Calculated properties

- a-Al$_{2}$O$_{3}$ with an OH site density of 7.2 sites/nm², reaction O-H* + BCl3 → O-BCl2* + HCl, A = 1.11 nm², P = 10 Pa: transition-state theory on optB88-vdW//r²SCAN+rVV10 (remark: r2SCAN+rVV10 missed its lab check on sticking probabilities; a lower path may exist; includes a surface proton's move; one patch of a glass that a learned potential made; other bonds change too; the saddle may be that of another motion; the slab has a lower form; with estimated vibrations) log10 of the site-normalised net rate (s⁻¹) at 150 °C, parallel reactions not considered 4.3, log10 of the site-normalised net rate (s⁻¹) at 250 °C, parallel reactions not considered 4.3, log10 of the site-normalised net rate (s⁻¹) at 350 °C, parallel reactions not considered 4.3, log10 of the site-normalised net rate (s⁻¹) at 450 °C, parallel reactions not considered 4.3
- amorphous SiO2 with 4.1 OH per nm², reaction O-H* + HfCpCl3 → O-Hf(C5H5)Cl2* + HCl (HfCpCl3 = trichloro(cyclopentadienyl)hafnium) at a full inhibitor layer of acetic acid (bound by AcOH + OH* → C2H3O2* + H2O; 3.4 per nm²), 1.45 nm² cell, gas at 10 Pa: transition-state theory on rev-vdW-DF2//r²SCAN+rVV10 (remark: not checked against measurements; an unconfirmed saddle; one patch of a glass that a learned potential made; the separated products may be too high; the slab has a lower form; with estimated vibrations) log10 of the site-normalised net rate (s⁻¹) at 150 °C, parallel reactions not considered -12.0, log10 of the site-normalised net rate (s⁻¹) at 250 °C, parallel reactions not considered -10.2, log10 of the site-normalised net rate (s⁻¹) at 350 °C, parallel reactions not considered -8.9
- a-HfO$_{2}$ with an OH site density of 6.7 sites/nm², reaction HfCp(NMe2)3 → HfCp(NMe2)3* (between the inhibitors; HfCp(NMe2)3 = (cyclopentadienyl)tris(dimethylamido)hafnium) at a full inhibitor layer of 1,3-dimethylimidazol-2-ylidene (bound by IMe + H* → C5H9N2*; 0.8 per nm²), A = 1.19 nm², P = 10 Pa: transition-state theory on optB88-vdW//r²SCAN+rVV10 (remark: not checked against measurements; from a constrained structure, not a true saddle; one patch of a glass that a learned potential made; the product can fall back, so it assumes a further step that takes 1 s; the top may be a constrained point on the way into the layer; with estimated vibrations) log10 of the site-normalised net rate (s⁻¹) at 150 °C, parallel reactions not considered 1.9, log10 of the site-normalised net rate (s⁻¹) at 250 °C, parallel reactions not considered -2.3, log10 of the site-normalised net rate (s⁻¹) at 350 °C, parallel reactions not considered -5.2
- a-Si$_{3}$N$_{4}$ with an areal density of 4.3 per nm² for NH$_{2}$ and 4.3 per nm² for NH, reaction [C4H7O2]* + Hf(NMe2)4 → NMe2* + [C4H7O2]Hf(NMe2)3 (Hf(NMe2)4 = tetrakis(dimethylamido)hafnium) at a full inhibitor layer of butanoic acid (bound by nPrCOOH + NH2* → C4H7O2* + NH3; 4.3 per nm²), less one molecule per cell,, A = 1.16 nm², P = 10 Pa: transition-state theory on HSE06-D3(BJ)//r²SCAN+rVV10 (remark: not checked against measurements; a higher saddle may lie on the way; its edge-sharing tetrahedra may be unusually reactive; one patch of a glass that a learned potential made; the slab has a lower form; with estimated vibrations) log10 of the site-normalised net rate (s⁻¹) at 150 °C, parallel reactions not considered -35.8, log10 of the site-normalised net rate (s⁻¹) at 250 °C, parallel reactions not considered -30.3, log10 of the site-normalised net rate (s⁻¹) at 350 °C, parallel reactions not considered -26.5
- clean (0001) surface of ruthenium, reaction HfCpCl3 → Hf(C5H5)Cl2* + Cl* (HfCpCl3 = trichloro(cyclopentadienyl)hafnium) at a full inhibitor layer of (dimethylamino)trimethylsilane (bound by SiMe3(NMe2) → SiC5H14N* + ½ H2; 1.9 per nm²), less one molecule per cell,, A = 1.57 nm², P = 10 Pa: transition-state theory on optB88-vdW//r²SCAN+rVV10 (remark: not checked against measurements; an unconfirmed saddle; the product can fall back, so it assumes a further step that takes 1 s; with estimated vibrations) log10 of the site-normalised net rate (s⁻¹) at 150 °C, parallel reactions not considered 0.6, log10 of the site-normalised net rate (s⁻¹) at 250 °C, parallel reactions not considered 0.6, log10 of the site-normalised net rate (s⁻¹) at 350 °C, parallel reactions not considered 0.6
- clean (110) surface of tungsten, reaction Hf(NEtMe)4 → C12H31HfN4* + H* (by C-H scission; Hf(NEtMe)4 = tetrakis(ethylmethylamido)hafnium) at a full inhibitor layer of bis(dimethylamino)dimethylsilane (bound by SiMe2(NMe2)2 → SiC4H12N* + C2H6N*; 1.3 per nm²), less one molecule per cell,, A = 1.48 nm², P = 10 Pa: transition-state theory on optB88-vdW//r²SCAN+rVV10 (remark: not checked against measurements; with estimated vibrations) log10 of the site-normalised net rate (s⁻¹) at 150 °C, parallel reactions not considered 4.1, log10 of the site-normalised net rate (s⁻¹) at 250 °C, parallel reactions not considered 4.1, log10 of the site-normalised net rate (s⁻¹) at 350 °C, parallel reactions not considered 4.0
- clean TiN(100) surface, reaction MoOCl4 → MoOCl3* + Cl*, A = 1.16 nm², P = 10 Pa: transition-state theory on rev-vdW-DF2//r²SCAN+rVV10 (remark: this method missed its lab check on sticking probabilities; other bonds change too; the adsorbed molecule has a nearly broken bond; the product can fall back, so it assumes a further step that takes 1 s) log10 of the site-normalised net rate (s⁻¹) at 150 °C, parallel reactions not considered 3.8, log10 of the site-normalised net rate (s⁻¹) at 250 °C, parallel reactions not considered 3.1, log10 of the site-normalised net rate (s⁻¹) at 350 °C, parallel reactions not considered 2.6, log10 of the site-normalised net rate (s⁻¹) at 450 °C, parallel reactions not considered 2.3
- clean (110) surface of molybdenum, reaction GaMe3 → C3H8Ga* + H* (by C-H scission; GaMe3 = trimethylgallium) at a full inhibitor layer of (dimethylamino)trimethylsilane (bound by SiMe3(NMe2) → SiC5H14N* + ½ H2; 2.0 per nm²), A = 1.54 nm², P = 10 Pa: transition-state theory on r²SCAN+rVV10 (remark: not checked against measurements; from a constrained structure, not a true saddle; other bonds change too; the inhibitors move aside, over an unknown barrier; the top may be a constrained point on the way into the layer; with estimated vibrations) log10 of the site-normalised net rate (s⁻¹) at 150 °C, parallel reactions not considered -3.5, log10 of the site-normalised net rate (s⁻¹) at 250 °C, parallel reactions not considered -2.8, log10 of the site-normalised net rate (s⁻¹) at 350 °C, parallel reactions not considered -2.3